Ba₃Sc₄O₉ [R3̄] | DFT-PBE | density: 5.20 g/cm³ | formation energy with respect to competing phases: -9 meV per atom | E_coh: 6.36 eV per atom
Ba₂Sb₂As [Fmmm] | DFT-PBE | density: 5.66 g/cm³ | formation energy with respect to competing phases: 44 meV per atom | E_coh: 3.28 eV per atom | electronic DOS g(E_F): 0.38 per eV per atom
ThSbN [P4/nmm] | DFT (r2SCAN) | density: 9.50 g/cm³ | formation energy with respect to competing phases: 415 meV per atom | E_coh: 5.48 eV per atom | electronic DOS g(E_F): 0.13 per eV per atom
K₂PdTe₂ [Immm] | r²SCAN+rVV10 | density: 4.58 g/cm³ | formation energy with respect to competing phases: -32 meV per atom | E_coh: 3.19 eV per atom